formula, symmetry, system, functional, remark, (0/1+) donor level above the valence band [eV], (0/1+) donor level below the conduction band [eV], measured
cubic CdS, F4̄3m, substitutional In impurity at the Cd site (In_Cd), r2SCAN with HSE06 band edges + a hydrogenic model with r2SCAN's band mass, this method missed its lab check, 2.08, 0.03, "CdS (P63mc): defect level below the conduction band 33.8 meV (for In, donor, Cd site), defect level below the conduction band 34 meV, or 0.034 eV (for In, donor, cation site)"